| Formula | Space group | Method | Remark | ΔH_mix relative to Ta2Se (P4/nmm) and Nb2Se (P4/nmm) [meV atom⁻¹] |
|---|---|---|---|---|
| TaNb3Se2 | P4mm | PET-OMAD-S (machine-learned potential) | doubtful: it includes the strain energy of another functional's geometry | -14.34 |